DFT results

tetragonal Ag-Cu compound AgCu in #123, +2% uniaxial strain along [100] by EAM (force field) => strain-induced change in total energy 3.046 meV atom⁻¹, uniaxial tensile stress (negative in compression) 3.083 GPa